Simulation summary

We ran RPBE on eta2-CuAl (space group C2/m) (remark: not checked against measurements) and found that its total Fermi surface area, summed over both spins is 24.9 Å⁻², its average Fermi velocity is 11.1 ×10⁵ m/s and its electronic density of states at the Fermi energy, N(EF) is 0.218 states/(eV atom).